DFT results

compound; symmetry; system; functional; result
Mo2STe7W2; P1; neutral H_i, 24 atoms per supercell; r2SCAN+rVV10; calculated gap between filled and empty levels 0.000 eV
O6Ti2V; P42/mnm; neutral Va_Ti, 36 atoms per supercell; LDA; "net spin moment of the cell 0.000 μB; largest spin moment on one atom 0.000 μB"